DFT results

- tetragonal Nb5PdPt4 in P4/mmm, #123: r2SCAN plasma frequency 5.85 eV, rms Fermi velocity 5.96 ×10⁵ m/s, resistivity times mean free path 9.33 ×10⁻¹⁶ Ω m², lowest plasma frequency 4.56 eV, highest plasma frequency 6.40 eV, resistivity times mean free path along best axis 8.27 ×10⁻¹⁶ Ω m²
- rhombohedral NbNi4Al3 in R-3m, #166: r2SCAN plasma frequency 3.41 eV, rms Fermi velocity 3.05 ×10⁵ m/s, resistivity times mean free path 14.0 ×10⁻¹⁶ Ω m², lowest plasma frequency 3.26 eV, highest plasma frequency 3.69 eV, resistivity times mean free path along best axis 11.9 ×10⁻¹⁶ Ω m²
- monoclinic Ti2GaGe in P21/m, #11: r2SCAN plasma frequency 3.36 eV, rms Fermi velocity 3.77 ×10⁵ m/s, resistivity times mean free path 16.9 ×10⁻¹⁶ Ω m², lowest plasma frequency 2.64 eV, highest plasma frequency 4.31 eV, resistivity times mean free path along best axis 10.2 ×10⁻¹⁶ Ω m²
- orthorhombic V2NiPd6 in Fmmm, #69: r2SCAN plasma frequency 3.84 eV, rms Fermi velocity 3.38 ×10⁵ m/s, resistivity times mean free path 13.6 ×10⁻¹⁶ Ω m², lowest plasma frequency 3.64 eV, highest plasma frequency 4.06 eV, resistivity times mean free path along best axis 13.0 ×10⁻¹⁶ Ω m²
- Sr3In2Ga2 in C2/m: r2SCAN plasma frequency 2.83 eV, rms Fermi velocity 5.12 ×10⁵ m/s, resistivity times mean free path 33.2 ×10⁻¹⁶ Ω m², lowest plasma frequency 1.32 eV, highest plasma frequency 4.33 eV, resistivity times mean free path along best axis 15.2 ×10⁻¹⁶ Ω m²
- SrRh2B2 in I4/mmm: r2SCAN plasma frequency 2.34 eV, rms Fermi velocity 5.21 ×10⁵ m/s, resistivity times mean free path 49.2 ×10⁻¹⁶ Ω m², lowest plasma frequency 1.78 eV, highest plasma frequency 2.58 eV, resistivity times mean free path along best axis 42.4 ×10⁻¹⁶ Ω m²
- monoclinic PtAu2Sn2Bi2 in C2/m, #12: r2SCAN plasma frequency 6.20 eV, rms Fermi velocity 9.96 ×10⁵ m/s, resistivity times mean free path 13.5 ×10⁻¹⁶ Ω m², lowest plasma frequency 4.70 eV, highest plasma frequency 7.17 eV, resistivity times mean free path along best axis 10.5 ×10⁻¹⁶ Ω m²
- orthorhombic Ca6Ag5Bi in Immm, #71: r2SCAN plasma frequency 3.55 eV, rms Fermi velocity 5.07 ×10⁵ m/s, resistivity times mean free path 21.4 ×10⁻¹⁶ Ω m², lowest plasma frequency 2.90 eV, highest plasma frequency 3.89 eV, resistivity times mean free path along best axis 18.0 ×10⁻¹⁶ Ω m²
- monoclinic Mn3Bi2Se2 in C2/m, #12: r2SCAN plasma frequency 2.85 eV, rms Fermi velocity 5.03 ×10⁵ m/s, resistivity times mean free path 32.8 ×10⁻¹⁶ Ω m², lowest plasma frequency 2.77 eV, highest plasma frequency 2.97 eV, resistivity times mean free path along best axis 31.1 ×10⁻¹⁶ Ω m²
- orthorhombic LaCuSi2 in Cmcm, #63: r2SCAN plasma frequency 3.41 eV, rms Fermi velocity 5.73 ×10⁵ m/s, resistivity times mean free path 26.6 ×10⁻¹⁶ Ω m², lowest plasma frequency 2.36 eV, highest plasma frequency 4.13 eV, resistivity times mean free path along best axis 19.3 ×10⁻¹⁶ Ω m²
- tetragonal Y2MgIn9 in P4/mmm, #123: r2SCAN plasma frequency 5.90 eV, rms Fermi velocity 8.66 ×10⁵ m/s, resistivity times mean free path 12.9 ×10⁻¹⁶ Ω m², lowest plasma frequency 5.73 eV, highest plasma frequency 5.98 eV, resistivity times mean free path along best axis 12.9 ×10⁻¹⁶ Ω m²
- orthorhombic Y4PtCu3 in Pmm2, #25: r2SCAN plasma frequency 3.71 eV, rms Fermi velocity 4.07 ×10⁵ m/s, resistivity times mean free path 15.5 ×10⁻¹⁶ Ω m², lowest plasma frequency 2.68 eV, highest plasma frequency 4.19 eV, resistivity times mean free path along best axis 12.0 ×10⁻¹⁶ Ω m²